DFT results

| Crystal | Case | Method | Remark | Result |
|---|---|---|---|---|
| alpha-cristobalite SiO₂ (101) surface carrying 4.9 × 10¹⁴ single silanols/cm² | band of the O-H stretch of weakly hydrogen-bonded OH bonded to Si (the lower in wavenumber of 2 such; 3 modes per cell) at the reacting site before the step O-SiMe3* + WF6 → O-WF5* + SiMe3F (earlier: SiMe3(NMe2) binds at O-H and loses NMe2 as HNMe2), 1.6 nm² per periodic cell | PBEsol | such values missed their lab check in r2SCAN+rVV10 | mean harmonic wavenumber weighted by IR intensity 3490 cm^-1 |
| amorphous InGaZnO₄ with 6.9 OH/nm² | band of the antisymmetric Zn-O stretch of O bonded to Hf and two Zn (one mode per cell) at the reacting site before the step O-H* + O-HfCl3* → (O)2HfCl2* + HCl (earlier: HfCl4 binds at O-H and loses Cl as HCl), 1.2 nm² per periodic cell | rev-vdW-DF2 | such values missed their lab check in r2SCAN+rVV10; one small patch, and a learned potential made the glass; less sure, as it couples to atoms that were held | harmonic vibrational frequency 439 cm^-1 |